Computed values

compound	space group	system	theory	result
W	Im-3m	in tension along [211], other stresses relaxed	r²SCAN	shortest W–W bond length at peak stress among bonds present in the unstrained crystal 2.67 Å; maximum W-W distance at maximum stress among pairs that are neighbors at zero strain 3.49 Å
one W atom on substrate-free monolayer 1H-WS2 with an isolated O_S point defect in the top S sublayer	-	TS for passing through the sheet	r2SCAN+rVV10	smallest W···W distance 2.46 Å; energy penalty for distorting the sheet 8.15 eV